First-principles data

At the HSE12 level, the orthorhombic NiIn2 (100) surface [Fddd, #70] (7.9 Å thick film) shows a vacuum work function of 4.0 eV.

According to r²SCAN, a sheet of Ga2S2Te has a vacuum work function of 5.5 eV.

According to HSEsol, the monoclinic Sr3Mg2Zn7 (100) surface [C2/m, #12] (14.0 Å thick film) has a vacuum work function of 3.1 eV.

According to r²SCAN, the hexagonal TiPo (11-20) surface [P6_3/mmc, #194] (3.7 Å thick film) has a vacuum work function of 3.8 eV.

At the r²SCAN level, the tetragonal TaNbC2 (100) surface [P4/nmm, #129] (4.7 Å thick film) shows a vacuum work function of 4.0 eV.

At the r²SCAN level, the tetragonal Zr4CoPd (101) surface [P4/mcc, #124] (8.2 Å thick film) shows a vacuum work function of 3.5 eV.

According to PBEsol, the rhombohedral GaAlBi2 (11-20) surface [R3m, #160] (6.7 Å thick film) (remark: doubtful) has a vacuum work function of 4.5 eV.

At the optPBE-vdW level, the trigonal SrAu2AgZn2 (11-20) surface [P-3m1, #164] (6.7 Å thick film) shows a vacuum work function of 3.9 eV.

According to HSE06, the monoclinic Ba2AuN2 (010) surface [C2/c, #15] (6.4 Å thick film) (remark: doubtful: this k-mesh is coarse for a metal) has a vacuum work function of 2.0 eV.

According to r²SCAN, the tetragonal V5S4 (101) surface [I4/m, #87] (11.8 Å thick film) has a vacuum work function of 3.8 eV.

According to r2SCAN+rVV10, the inverse Heusler Fe2CoSi (110) surface (5.9 Å thick film) has a vacuum work function of 4.9 eV.

At the r²SCAN level, a neutral Ga-site vacancy (V_Ga) (site 7 of 8) in a sheet of Ga4Te2SeS (32-atom simulation cell) (remark: doubtful) shows a vacuum work function of 5.7 eV.